Calculated properties

Ta-Ni-Al compound Ta2NiAl3 (P63/mmc), under 5 GPa pressure | r²SCAN | phonon-limited in-plane resistivity ρab at 300 K 28.65 μΩ cm | ρc (phonon-limited, 300 K) 8.392 μΩ cm | electron-phonon coupling parameter 0.136 | electronic mean free path ℓ at 300 K 14.95 nm
RbScO2 (rubidium scandium oxide) (P63/mmc), ε_[1-100] = -2%, uniaxial | PET-OMAD-S (machine-learned potential) | frequency of the lowest Γ-point optical mode (negative values denote imaginary frequencies) 68.44 cm⁻¹